r2SCAN+rVV10 run on hydroxylated MgO(111), with 13.1 bridging OH per nm², band of the symmetric Hf-N stretch of N bonded to two C and Hf (one mode per cell) at the reacting site after the step O-H* + Hf(NMe2)4 → O-Hf(NMe2)3* + HNMe2, 0.9 nm² cell (remark: not checked against measurements; the product may have lower forms; less sure, as it couples to atoms that were held) finished: IR intensity per cell with the field normal to the surface = 5.5 km/mol
PBEsol ΔSCF on r2SCAN geometries run on beta-Ga2O3 (space group C2/m), C on O's site next to Sn on Ga's site, charge +1, on the O site with 3 Ga at 1.84 to 1.94 Å and the Ga site with 6 O at 1.94 to 2.07 Å, atom: Ga with 3 O at 1.85 to 1.89 Å and 1 C at 1.94 Å, 1.9 Å from the defect (remark: such values missed their lab check, which had only other elements) finished: Ga 2p BE shift referenced to the same crystallographic site in the pristine host = -0.12 eV, ΔEB(Ga 2p) relative to the perfect-crystal Ga site average = -0.05 eV
PBEsol ΔSCF on HSE06 geometries run on Al2O3 on a 4H-SiC(0001) substrate, Si atom (bonded to 1 H at 1.76 Å and 3 C at 1.83 to 1.87 Å; bonded to the added H; 6.1 Å into the 4H-SiC from the interface at the Si face (0001) of 4H-SiC) at interstitial H (charge +1; 4.6 Å into the 4H-SiC from the interface at the Si face (0001) of 4H-SiC) in a stack (remark: atoms' shifts narrowly missed their lab check; one small model of the interface; the frozen core made Si's shifts 12% too large in test molecules) finished: Si 2p CLS vs. the same atom with the defect absent = 1.03 eV, ΔEB^initial(Si 2p) vs. the same atom without the defect = 1.09 eV, contribution of final-state screening to the silicon 2p XPS shift compared with the same atom without the defect = -0.06 eV
HSE06 ΔSCF on r2SCAN+rVV10 geometries run on clean amorphous Al2O3, S atom (in C2H5S; bonded to C, and to Al of the surface) of reacted EtSH (split into C2H5S (on Al) and H (on O)), surface concentration Γ = 0.90 nm⁻² (remark: its lab check passed, but had no case like this; one small patch, and a learned potential made the glass; other products may be lower) finished: S 2p3/2 core-level binding energy (CLBE, from the surface's pre-adsorption vacuum level, aligned to one measured peak) = 167.01 eV
r2SCAN ΔSCF on r2SCAN+rVV10 geometries run on (0001) face of GaN with three quarters of its outermost gallium atoms bound to OH and the remainder to H2O, Si atom (in Cl5Si2; bonded to 3 Cl and Si) of the adsorbed product of the step O-H* + Si2Cl6 → O-Si(SiCl3)Cl2* + HCl (SiCl3 = trichlorosilyl), surface concentration Γ = 0.95 nm⁻² (remark: not checked against measurements; the slab has an unscreened polarization field; the surface is metastable, as it has a lower form; the product may have lower forms) finished: ΔBE(Si 2p3/2) vs. Si bonded to 3 Cl and Si in Si2Cl6(g) = -1.69 eV, initial-state contribution to the Si 2p3/2 core-level shift relative to Si bonded to 3 Cl and Si in gas-phase Si2Cl6 = -0.77 eV, core-hole screening contribution to the Si 2p3/2 binding energy shift with respect to Si bound to 3 Cl and another Si in gaseous Si2Cl6 = -0.92 eV
HISS + one-dimensional multiphonon theory with HSE06 coupling run on α-quartz SiO2 (space group P3_221), Ge_Si-Vac_O complex, spin magnetic moments of 1 and 0 μB in charge states +1 and 0, respectively, metastable in charge state 0 (remark: one charge is never the lowest (negative U); such values missed their lab check badly, and real capture can be far faster) finished: direct non-radiative multiphonon capture cross-section for holes at 300 K, defect initially in charge state 0 = 1e-24 cm²
TASK run on O vacancy near the interface of a-HfO2 on ML WSe2, site in the amorphous HfO2 film, 4.6 Å off interface 1, CN = 4 (Hf) (remark: one site in one model; a lower structure may be missing; the same calculation in HSE06 missed its lab check) finished: effective electron correlation energy, U_eff, of the defect in charge state +1 = -0.48 eV
DD-r2SCAN run on diamond cubic Si (space group Fd-3m), Al on Si's site next to Te on Si's site, net spin 0 μB at charge +1 and 1 μB at charge 0 (remark: depends on the cell's size; such values missed their lab check) finished: E(q = +1, Req of q = 0) − E(q = +1, Req of q = +1) = 0.04 eV, Huang–Rhys S of the final charge state +1 after a vertical transition at the geometry of charge state 0 = 2.0, accepting-mode phonon energy ħΩ for charge state +1, along the +1/0 configuration coordinate = 19 meV, E(q = 0, Req of q = +1) − E(q = 0, Req of q = 0) = 0.03 eV, Huang–Rhys S of the final charge state 0 after a vertical transition at the geometry of charge state +1 = 1.8, accepting-mode phonon energy ħΩ for charge state 0, along the +1/0 configuration coordinate = 16 meV
rev-vdW-DF2 run on reaction Al(acac)(CH3)* → Al(acac)* + CH3* on Al/Cu-terminated η2-CuAl(001) (axes b < c < a), acac: acetylacetonate (remark: the barrier may be too low, as DFT didn't follow the whole path; a much lower path may exist) finished: transition-state Al–C bond length for the bond being broken = 2.72 Å, magnitude of the TS imaginary frequency with the slab atoms held fixed = 75 1/cm, Bader charge on the adsorbate in the transition state (net) = -0.77 e, ZPE(TS) − ZPE(reactant state) = -0.03 eV
DFT (r2SCAN) run on amorphous In-Zn oxide (In:Zn = 1:5), O atom (bonded to 1 In and 3 Zn; to 4 Zn without the defect; 2.21 Å from the defect) at an O vacancy (charge +2; the missing O was bonded to 4 Zn; nearest metals Zn at 2.2 Å, Zn at 2.2 Å, Zn at 2.3 Å, Zn at 2.6 Å and In at 2.9 Å) (remark: such values missed their lab check; a learned potential made the glass; the sign means little, as η is near 1) finished: electric quadrupole coupling constant C_Q of the O-17 nucleus = 1.82 MHz, electric field gradient asymmetry parameter = 0.96
DFT (r2SCAN) run on regular Ga atom (as a self-trapping site) near the interface of amorphous SiO2 on amorphous InGaZnO4, 2.0 Å into the amorphous InGaZnO4 from interface 1, at a site bonded to 4 O, Fermi level at the VBM of amorphous InGaZnO4 (remark: one site in one model; not checked against measurements) finished: formation energy from the neutral site as built, charge 0 = 0.00 eV
G0W0@ωB97X-D3(BJ)//ωB97X-D3(BJ) run on gaseous SnMe2(NH2)2, name: diamidodimethyltin (remark: not checked against measurements) finished: ionization energy of occupied level 8, counted from the highest, degenerate levels grouped = 15.8 eV, ionization energy of occupied level 9, counted from the highest, degenerate levels grouped = 15.9 eV, ionization energy of occupied level 10, counted from the highest, degenerate levels grouped = 22.3 eV, ionization energy of occupied level 11, counted from the highest, degenerate levels grouped = 25.7 eV
LDA on r2SCAN+rVV10 geometries run on a free-standing (-111) film of 6 cation layers cut from monoclinic (P21/c) HfO2, with 2 H2O taken up on each face, doped with 1 Ti for Hf per 44 Å² cell, dopants in the outermost cation layer (remark: the same calculation in r2SCAN+rVV10 missed its lab check) finished: segregation energy relative to the slab center (negative = favorable) = -0.128 eV per Ti
r2SCAN on HSE06 geometries run on cubic Y2O3, N_O-N_O complex, charge +2, spin 1, about C2 symmetry, nucleus: O with 4 Y at 2.22 to 2.35 Å, 3.03 Å from the atom with the most spin, mean of 2 alike finished: N↑ − N↓ in the atom's Voronoi cell = -0.002 electrons
DD-r2SCAN run on baddeleyite (ZrO2), Ti_Zr defect, total spin moment of 2 μB in the +2 charge state and 1 μB in the +1 charge state (remark: the same atoms are lower as another defect; the host also self-traps holes; from an extrapolated curve; such barriers missed their lab check, and real ones can be far lower) finished: classical hole-capture energy barrier from the crossing of the configuration-coordinate curves, initial charge +1 = 0.06 eV, Marcus barrier for valence-band hole capture by the +1 charge state = 0.06 eV
r2SCAN with semicore states run on a-InGaZnO4 cooled at a rate of 3 × 10¹² K/s, Zn atom (bonded to 4 O at 1.92 to 2.05 Å), sample 6, generated by quenching, no defect introduced (remark: such values missed their lab check; a learned potential made the glass) finished: ⁶⁷Zn quadrupolar coupling constant C_Q = 38.2 MHz